First-principles data

BaGaO₃ in Pm3̄m, No. 221 / r2SCAN meta-GGA / incompressibility 144 GPa
AgInSe2 in P42/m / HSE06 hybrid DFT / incompressibility 5 GPa; vs lab value: AgInSe2 (chalcopyrite, I-42d): bulk modulus 42 GPa
Ac₂F₂SeTe in P3̄m1, No. 164 / DFT (PBEsol) / incompressibility 75 GPa
HfZr2S2Se4 in P3m1 / vdW-DF2 / incompressibility 30 GPa